{"formula": "pristine (-111) facet of m-HfO2", "case": "surface Hf atom (bonded to 6 O, and to N of the adsorbate; 1.3 Å below the adsorbate-free surface's top heavy atom) beside reacted trisilylamine (split into SiH3 (on O) and H6NSi2 (on Hf)), coverage = 0.76/nm2", "xc": "r2SCAN ΔSCF on r2SCAN+rVV10 geometries", "remark": "its lab check passed, but had no case like this; other products may be lower; less sure for a transition metal in a compound", "binding energy offset of the hafnium 4f7/2 photoemission peak from the substrate's own peak [eV]": -0.24, "initial-state part of BE(Hf 4f7/2) − BE(substrate Hf 4f7/2) [eV]": -0.26, "final-state component of the Hf 4f7/2 CLS (referenced to the substrate line) [eV]": 0.02}